Simulation summary

the reaction Ru(C2H5)Cp(CO)2* → Ru(CH3CH)Cp(CO)2* + H* on Ru(0001) precovered with 7.5 NH per nm², 1.59 nm² cell | RPBE//rev-vdW-DF2 (remark: the layer has a lower arrangement that the search missed; only an estimate, as no saddle converged; the reactant is unbound in this method, so this means little) | barrier height from the adsorbed reactant to the transition state: 1.03 eV